Calculated properties

[RPBE] Ge, complex formed by substitutional Si and substitutional P, trigonal C_3v center with net charge +1, cell parameters taken from experiment: d(Si–P) at the defect (64-atom host supercell, 1 k-point) = 2.338 Å